First-principles data

With DFT-PBEsol, we obtain for the (111) surface of L12 LaPd3 (Pm-3m) (7.2 Å film) a surface energy of 1.3 J/m2.
With DFT-PBE, we obtain for the (001) surface of CoPtSi2 (P21) (14.1 Å film) (remark: doubtful: it includes the strain energy of another functional's geometry) a surface energy of 0.9 J/m2.
With DFT-PBEsol, we obtain for the WAlAs(110) surface (I4mm) (slab thickness = 4.6 Å) a surface energy of 1.8 J/m2.
Calculations on the TiVO₄(010) surface (Cmmm) (slab thickness = 13.2 Å) with DFT-PBE yield a surface energy of 0.2 J/m2.
With DFT (LDA), we obtain for the PbSnSSe(112̄0) surface (R3m) (slab thickness = 4.2 Å) (remark: doubtful: it includes the strain energy of another functional's geometry) a surface energy of 0.3 J/m2.
With MACE-MPA-0+D3(BJ) (machine-learned potential), we obtain for the (11-20) surface of Gd2O2Se (P-3m1) (3.9 Å film) a surface energy of 1.3 J/m2.
Calculations on the (0001) surface of Au2InGa2 (P63/mmc) (19.7 Å film) with DFT-r2SCAN (remark: doubtful: it includes the strain energy of another functional's geometry) yield a surface energy of 0.8 J/m2.
With DFT-PBEsol, we obtain for the Ni₂CuAl(110) surface (Pmm2) (slab thickness = 6.2 Å) a surface energy of 1.7 J/m2.
With PET-OMat-S (machine-learned potential), we obtain for the (010) surface of FeNiB2 (P21/m) (9.0 Å film) a surface energy of 2.8 J/m2.
With PET-MAD-S 1.6 (machine-learned potential), we obtain for the CuAl₄(010) surface (Immm) (slab thickness = 7.7 Å) a surface energy of 1.2 J/m2.
With DFT-PBE, we obtain for the dihafnium silicide(100) surface (I4/mcm) (slab thickness = 9.7 Å) (remark: doubtful: it includes the strain energy of another functional's geometry) a surface energy of 2.6 J/m2.
Calculations on the Pt₃Au₂Cu(100) surface (C2/m) (slab thickness = 12.7 Å) with MACE-MPA-0 (machine-learned potential) yield a surface energy of 1.5 J/m2.